Q: What does LDA on r²SCAN+rVV10 geometries give for a free-standing (101) slab of polar orthorhombic (Pca21) Hf0.5Zr0.5O2 with 8 cation layers (polar axis c, Hf and Zr in alternate planes, with 2 × (OH⁻ added on the positive face and H⁺ added on the negative face) per 37 Å² cell) (remark: not checked against measurements; it may have no barrier to the lower form; sensitive to the arrangement of H; only metastable)?
A: The vacuum level at the polarization's positive face minus that at its negative face is 0.36 eV.

Task: estimate the r²SCAN+rVV10 result for a free-standing (001) slab of polar orthorhombic (Pca21) HfO2 with 6 cation layers (polar axis c, with 2 HCl taken up on each face per 26 Å² cell, faces named by its polarization as cut) (remark: not checked against measurements; the film left that phase as it relaxed, and what it became depends on the search; sensitive to the arrangement of H).
Answer: vacuum level at the polarization's positive face minus that at its negative face -0.01 eV

Q: What does PBEsol on r²SCAN+rVV10 geometries give for a free-standing (101) slab of polar orthorhombic (Pca21) ZrO2 with 8 cation layers (polar axis c, with 2 × (OH⁻ added on the positive face and H⁺ added on the negative face) per 37 Å² cell) (remark: not checked against measurements; it may have no barrier to the lower form; sensitive to the arrangement of H; only metastable)?
A: The vacuum level at the polarization's positive face minus that at its negative face is 0.15 eV.